Compound & System & Method & Remark & pre-recoil average Bader net charge of the silicon atoms bonded to it [e] \\
\hline
H-capped Si(111) (one H per first-layer Si) functionalized with 2.6 Cl per nm² by displacement of H & recoil ejection of Cl from the surface, outward normal impulse on an outermost chlorine atom bound to 1 surface silicon atom, 1.15 nm² simulation cell at 0 K & DFT-r2SCAN & Bader's method divides the host's own bonds unreliably & 0.45 \\